## ordered Mg0.75Zn0.25O (space group R-3m)
G0W0 from r²SCAN (with r²SCAN's spin-orbit coupling added) results
computed smallest direct gap from G0W0 with spin-orbit coupling: 6.26 eV
lowest direct bandgap relative to the fundamental bandgap (one-shot GW with spin-orbit interaction): 0.05 eV

## antiperovskite Y3SnC
r²SCAN+rVV10 results
total magnetic moment per atom: 0.0 μB/atom

## Ca2Pd6Be (space group Fm-3m)
r2SCAN results
rigidity modulus: 33 GPa
E: 90 GPa

## Ca2VO3 (space group P-3m1)
r²SCAN+rVV10 results
electron density-of-states effective mass: 3.84 mₑ
hole density-of-states effective mass: 24.38 mₑ
closest approach in energy of the next band to the lowest conduction band in the vicinity of the CBM: 0.00 eV
lightest principal electron mass: 1.31 mₑ
heaviest principal electron mass: 5.65 mₑ
splitting between the spin-up and spin-down conduction band minima: 0.00 eV

## Y3GaC (space group Pm-3m), (100) slab
r²SCAN+rVV10 results
surface formation energy: 1.3 J/m2

## Ag16Zn8TiSi7Se32 (space group I-4)
r²SCANh results
enthalpy of formation: -0.5 eV per atom

## YFe2 (space group P63/mmc)
r2SCAN results
total magnetic moment per atom: 1.3 μB/atom
measured: YFe2 (cubic, Fd-3m): saturation moment per atom = 0.967 μB (magnetization)

## BaV3O8 (space group P21/m)
r2SCAN results
total magnetic moment per atom: 0.0 μB/atom

## CdZn2Te2S (space group Cmc21)
a search for surface states (r²SCAN+rVV10) results
remark: may differ on a face or cut of like energy
computed energy depth to which empty surface states extend into the bandgap: 0.00 eV
computed intrusion of filled surface bands into the bulk gap: 0.00 eV
computed energy range of the band gap covered by surface states: 0.00 eV

## AcH2I (space group P-3m1), Sr-on-Ac substitution (Sr_Ac)
r²SCAN+rVV10, against HSE06's band edges results
distance of the deepest charge transition level from the closer band edge: 1.39 eV
donor ionization energy: 2.12 eV
depth of the impurity acceptor level above the top of the valence band: 1.39 eV

## DyOsB2 (space group Pnma)
r2SCAN results
remark: 4f moments left out
total magnetic moment per atom: 0.0 μB/atom

## huntite-type thulium aluminium borate
r²SCAN+rVV10 results
mass density: 4.55 g/cm³
energy relative to competing phases: -11 meV/atom